Simulation summary

We ran HSE06 on TiAu<sub>4</sub>Zn<sub>3</sub> intermetallic in No. 123 and found that its calculated band gap is 0.00 eV.
When CaBeAsH in No. 156 is calculated with HSE06, the calculated band gap is 1.96 eV.
We ran PBEsol on MgNiO<sub>2</sub> (magnesium nickel oxide) in No. 123 and found that its calculated band gap is 0.00 eV.
When Ba<sub>2</sub>Mn<sub>2</sub>FeCoP<sub>4</sub> in No. 21 (external pressure of 6 GPa) is calculated with r2SCAN+SOC, the calculated band gap is 0.00 eV.
When CaMgBiI (calcium magnesium bismuth iodide) in No. 166 is calculated with LDA, the calculated band gap is 1.29 eV.
We ran r2SCAN on corundum-type In<sub>2</sub>S<sub>3</sub> and found that its calculated band gap is 1.01 eV. In the lab, In2S3 (β, I41/amd) shows a band gap of 2.1 eV (indirect).
We ran HSE06 on PtGeSe in Pca21 and found that its calculated band gap is 0.86 eV.
When two-layer pseudowollastonite (CaSiO<sub>3</sub>) (uniaxially strained by +1.2% along [001]) is calculated with M06-SX, the calculated band gap is 6.77 eV.
We ran PBEsol on YLuSi<sub>2</sub>O<sub>7</sub> in No. 5 and found that its calculated band gap is 4.73 eV.
We ran MS0 on SrTa2O6 in P4/mmm and found that its calculated band gap is 2.46 eV. When SrTa2O6 (orthorhombic, Pnma) is measured, the band gap is 4.4 eV.
We ran rev-vdW-DF2 on 1T-PtS2 in P-3m1 (+1.12% shear strain between [1-100] and [0001]) and found that its calculated band gap is 0.35 eV. In experiments on unstrained PtS2 (P-3m1), the band gap is 0.95 eV (layer-type structure).
We ran PBEsol+SOC on Ta2V2WCr in P4mm and found that its calculated band gap is 0.00 eV.
When In<sub>2</sub>NP in No. 156 (+1.5% biaxial (0001) strain at constant perpendicular cell length) is calculated with HSEsol, the calculated band gap is 0.00 eV.
We ran r2SCAN on wurtzite AlN in P63mc (+1% uniaxial strain along [0001]) and found that its calculated band gap is 4.88 eV. As measured, unstrained AlN (wurtzite, P63mc) has a band gap of 6.1 eV (0 K).
When BaCaAs12 in Pm is calculated with r2SCAN, the calculated band gap is 0.00 eV.
We ran DD-RSH-CAM on Cd<sub>4</sub>SbAsI<sub>2</sub> in No. 82 and found that its calculated band gap is 1.64 eV.
When Hf<sub>3</sub>Rh intermetallic in No. 225 is calculated with HISS, the calculated band gap is 0.00 eV.
When ordered In<sub>0.4</sub>Al<sub>0.6</sub>Sb in No. 160 is calculated with r2SCANh, the calculated band gap is 1.42 eV.
When Na<sub>2</sub>MgSiS<sub>4</sub> in No. 121 is calculated with LDA (VWN), the calculated band gap is 2.82 eV.
We ran HSE06 on Ti<sub>4</sub>Mo<sub>3</sub>Rh intermetallic in No. 47 and found that its calculated band gap is 0.00 eV.
We ran PBEsol on Zr<sub>2</sub>FeIn intermetallic in No. 123 and found that its calculated band gap is 0.00 eV.
We ran HISS+SOC on TlAlPAs in No. 8 and found that its calculated band gap is 1.17 eV.
When Sr<sub>2</sub>CaSb<sub>2</sub> (strontium calcium antimonide) in No. 36 is calculated with DD-r2SCANH, the calculated band gap is 2.03 eV.
We ran HSE06 on NaBaBiWO<sub>6</sub> in No. 216 and found that its calculated band gap is 2.86 eV.